Computed values

- intermetallic VW<sub>2</sub> [I4/mmm, No. 139]: DFT-r2SCAN unscreened plasma energy of free electrons 6.87 eV, least unscreened plasma energy over polarisations 6.69 eV, lowest plasmon 15.79 eV, plasmonic quality −ε1/ε2 at 633 nm 0.04, sunlight absorbed by an opaque piece 36 %, daylight through a 10 nm film 19 %
- intermetallic Ca<sub>2</sub>ScAg<sub>2</sub> [P4/mbm, No. 127]: DFT-r2SCAN unscreened plasma energy of free electrons 2.64 eV, least unscreened plasma energy over polarisations 2.26 eV, lowest plasmon 4.34 eV, width of clear window above plasmon 0.00 eV, plasmonic quality −ε1/ε2 at 633 nm 0.68, sunlight absorbed by an opaque piece 33 %
- intermetallic NbFeNiRh [Pmmm, No. 47]: DFT-r2SCAN unscreened plasma energy of free electrons 4.11 eV, least unscreened plasma energy over polarisations 4.06 eV, lowest plasmon 9.44 eV, sunlight absorbed by an opaque piece 38 %, daylight through a 10 nm film 9 %, width of hyperbolic range 0.00 eV
- intermetallic Y<sub>3</sub>Ni<sub>2</sub>In<sub>4</sub> [P-6, No. 174]: DFT-r2SCAN unscreened plasma energy of free electrons 3.07 eV, least unscreened plasma energy over polarisations 1.63 eV, lowest plasmon 13.16 eV, sunlight absorbed by an opaque piece 44 %, daylight through a 10 nm film 21 %, width of hyperbolic range 0.39 eV
- intermetallic Sr<sub>2</sub>Ni<sub>5</sub>Zn<sub>5</sub> [Pmmm, No. 47]: DFT-r2SCAN unscreened plasma energy of free electrons 4.38 eV, least unscreened plasma energy over polarisations 3.06 eV, lowest plasmon 11.76 eV, plasmonic quality −ε1/ε2 at 633 nm 0.65, sunlight absorbed by an opaque piece 36 %, daylight through a 10 nm film 37 %
- intermetallic Sc<sub>2</sub>RhIr [Fm-3m, No. 225]: DFT-r2SCAN unscreened plasma energy of free electrons 3.85 eV, lowest plasmon 11.25 eV, plasmonic quality −ε1/ε2 at 633 nm 0.83, sunlight absorbed by an opaque piece 38 %, daylight through a 10 nm film 46 %, mean interband ε2 from 800 to 2500 nm 60
- chromium silicide (Cr<sub>3</sub>Si<sub>4</sub>) [I4/mmm, No. 139]: DFT-r2SCAN unscreened plasma energy of free electrons 2.33 eV, least unscreened plasma energy over polarisations 1.71 eV, sunlight absorbed by an opaque piece 51 %, daylight through a 10 nm film 28 %, mean interband ε2 from 800 to 2500 nm 24
- Ca2Au2Zn [Immm]: DFT-r2SCAN unscreened plasma energy of free electrons 5.28 eV, least unscreened plasma energy over polarisations 4.46 eV, lowest plasmon 4.12 eV, width of clear window above plasmon 0.00 eV, plasmonic quality −ε1/ε2 at 633 nm 2.0, sunlight absorbed by an opaque piece 26 %
- intermetallic TaRu<sub>5</sub> [P-62m, No. 189]: DFT-r2SCAN unscreened plasma energy of free electrons 5.01 eV, least unscreened plasma energy over polarisations 4.84 eV, lowest plasmon 11.20 eV, plasmonic quality −ε1/ε2 at 633 nm 0.25, sunlight absorbed by an opaque piece 28 %, daylight through a 10 nm film 9 %
- intermetallic Ti<sub>5</sub>Mn<sub>4</sub>Al [P4/mmm, No. 123]: DFT-r2SCAN unscreened plasma energy of free electrons 3.53 eV, least unscreened plasma energy over polarisations 2.20 eV, lowest plasmon 16.23 eV, sunlight absorbed by an opaque piece 44 %, daylight through a 10 nm film 18 %, width of hyperbolic range 0.00 eV
- scandium iridium germanide (Sc<sub>4</sub>IrGe<sub>8</sub>) [Pmm2, No. 25]: DFT-r2SCAN unscreened plasma energy of free electrons 3.70 eV, least unscreened plasma energy over polarisations 2.01 eV, lowest plasmon 16.78 eV, sunlight absorbed by an opaque piece 39 %, daylight through a 10 nm film 22 %, width of hyperbolic range 0.00 eV
- Y3MgAu4 [R-3m]: DFT-r2SCAN unscreened plasma energy of free electrons 4.46 eV, least unscreened plasma energy over polarisations 4.20 eV, lowest plasmon 12.23 eV, plasmonic quality −ε1/ε2 at 633 nm 0.92, sunlight absorbed by an opaque piece 34 %, daylight through a 10 nm film 48 %
- intermetallic CuAg<sub>5</sub> [C2/m, No. 12]: DFT-r2SCAN unscreened plasma energy of free electrons 8.90 eV, least unscreened plasma energy over polarisations 8.77 eV, plasmonic quality −ε1/ε2 at 633 nm 11, sunlight absorbed by an opaque piece 11 %, daylight through a 10 nm film 59 %, width of hyperbolic range 0.00 eV
- yttrium aluminum silicide (Y<sub>3</sub>Al<sub>4</sub>Si<sub>6</sub>) [P-3m1, No. 164]: DFT-r2SCAN unscreened plasma energy of free electrons 3.89 eV, least unscreened plasma energy over polarisations 1.43 eV, lowest plasmon 15.62 eV, sunlight absorbed by an opaque piece 46 %, daylight through a 10 nm film 24 %, width of hyperbolic range 0.34 eV
- titanium niobium antimonide (TiNbSb) [Pnma, No. 62]: DFT-r2SCAN unscreened plasma energy of free electrons 2.78 eV, least unscreened plasma energy over polarisations 2.44 eV, lowest plasmon 18.84 eV, sunlight absorbed by an opaque piece 43 %, daylight through a 10 nm film 22 %, width of hyperbolic range 0.00 eV
- La2Pt8Ge [Amm2]: DFT-r2SCAN unscreened plasma energy of free electrons 3.83 eV, least unscreened plasma energy over polarisations 3.12 eV, lowest plasmon 12.45 eV, plasmonic quality −ε1/ε2 at 633 nm 0.26, sunlight absorbed by an opaque piece 39 %, daylight through a 10 nm film 22 %